Computed values

Cu6STe5 [Pmm2] (+1.5% biaxial strain in the (001) plane) was studied in PBE+D3(BJ), where its density of states within about 0.4 eV of the Fermi energy equals 0.512 states/eV per atom, its strain energy equals 1.960 meV/atom and its direction-averaged in-plane stress σip (positive for tension) equals 0.906 GPa.

Within r²SCAN, ZnNi2O4 [Fd-3m] (spins ferromagnetic) is found to have a density of states within about 0.4 eV of the Fermi energy of 0.449 states/eV per atom, a spin polarisation near the Fermi level of 99.92 % and a largest local spin magnetic moment μ_spin of 0.980 Bohr magnetons.

TiTaC [Imma] (+2.25% biaxial strain in the (001) plane) was studied in AM05 (remark: doubtful: the average over energy may be far from the value at the Fermi level itself, and can even change the other way), where its density of states within about 0.4 eV of the Fermi energy equals 0.600 states/eV per atom.

Within r²SCAN, SnIn2Au2Sb [Pmm2] is found to have a density of states within about 0.4 eV of the Fermi energy of 0.360 states/eV per atom.

SnSi5C2Ge4 [Cm] was studied in SCAN, where its density of states within about 0.4 eV of the Fermi energy equals 0.046 states/eV per atom.

Within GGA-PBEsol, spinel V2LiO4 is found to have a density of states within about 0.4 eV of the Fermi energy of 0.649 states/eV per atom, a spin polarisation near the Fermi level of 63.23 % and a largest local spin magnetic moment μ_spin of 0.952 Bohr magnetons.

Within GGA-PBE, NbTi2CN2 [Amm2] is found to have a density of states within about 0.4 eV of the Fermi energy of 0.383 states/eV per atom.

Within GGA-PBEsol, SbGa3Al2N6 [P3m1] is found to have a density of states within about 0.4 eV of the Fermi energy of 0.203 states/eV per atom.

Within GGA-PBEsol, Mn2ZnSe4 [Fd-3m] is found to have a density of states within about 0.4 eV of the Fermi energy of 0.443 states/eV per atom, a spin polarisation near the Fermi level of 58.32 % and a largest local spin magnetic moment μ_spin of 3.709 Bohr magnetons.

WMo2N3 [P-3m1] was studied in PW91, where its density of states within about 0.4 eV of the Fermi energy equals 0.460 states/eV per atom.

Within LDA, Ca3NiReSe7 [I4mm] is found to have a density of states within about 0.4 eV of the Fermi energy of 0.560 states/eV per atom.

Ni4PtSi10 [R-3m] was studied in revPBE, where its density of states within about 0.4 eV of the Fermi energy equals 0.299 states/eV per atom.

Sn3In5Cu3Sb [Amm2] was studied in r²SCAN+D3(BJ), where its density of states within about 0.4 eV of the Fermi energy equals 0.373 states/eV per atom.

Within GGA-PBE, Ti3Ge2Si [P63/mmc] is found to have a density of states within about 0.4 eV of the Fermi energy of 0.387 states/eV per atom.

Re2W2S3Se5 [P3m1] was studied in LDA, where its density of states within about 0.4 eV of the Fermi energy equals 0.431 states/eV per atom.

Sb2I2F11 [C2] was studied in rev-vdW-DF2, where its density of states within about 0.4 eV of the Fermi energy equals 0.185 states/eV per atom.

Within r²SCAN+rVV10, ReMoS2Te2 [Imm2] (biaxially strained by -1.2% in the (001) plane) is found to have a density of states within about 0.4 eV of the Fermi energy of 0.380 states/eV per atom.

YbMg4Ca [P-6m2] was studied in LAK, where its density of states within about 0.4 eV of the Fermi energy equals 0.588 states/eV per atom.

LiAuSb [F-43m] was studied in rev-vdW-DF2, where its density of states within about 0.4 eV of the Fermi energy equals 0.438 states/eV per atom.

Ta5NbHf4Si6 [P3] was studied in GGA-PBE (remark: doubtful: the average over energy may be far from the value at the Fermi level itself, and can even change the other way), where its density of states within about 0.4 eV of the Fermi energy equals 0.666 states/eV per atom.

Within AM05, GaCu4AsO8 [I-4m2] is found to have a density of states within about 0.4 eV of the Fermi energy of 0.388 states/eV per atom, a spin polarisation near the Fermi level of -3.77 % and a largest local spin magnetic moment μ_spin of 0.445 Bohr magnetons.

InPbLi2 [I4/mmm] was studied in LDA, where its density of states within about 0.4 eV of the Fermi energy equals 0.384 states/eV per atom.

Within TPSS, VW2MoS8 [P3m1] is found to have a density of states within about 0.4 eV of the Fermi energy of 0.143 states/eV per atom, a spin polarisation near the Fermi level of -25.52 % and a largest local spin magnetic moment μ_spin of 0.763 Bohr magnetons.

Cr5Te8 [C2/m] was studied in LDA (remark: doubtful), where its density of states within about 0.4 eV of the Fermi energy equals 0.488 states/eV per atom.